Simulation summary

* intermetallic Cu<sub>8</sub>LiZn<sub>5</sub> [C2/m]: WC (remark: doubtful: it includes the strain energy of another functional's geometry) energy of mixing from Cu4Zn3 and Cu4Li3 in the Immm structure -17.41 meV/atom